crystal  symmetry  method  valence spin splitting [meV]  valence spin splitting coefficient α [eV Å]  conduction spin splitting [meV]  conduction spin splitting coefficient α [eV Å]
AlS  Pnnm  r²SCAN with spin–orbit coupling  0.00  0.00  0.00  0.00
Ba4Sb4Se11  Pnnm  r²SCAN with spin–orbit coupling  0.00  0.00  0.00  0.00
K4HgSb2  R-3m  r²SCAN with spin–orbit coupling  0.00  0.00  0.00  0.00
PbMg6O8  Fm-3m  r²SCAN with spin–orbit coupling  0.00  0.00  0.00  0.00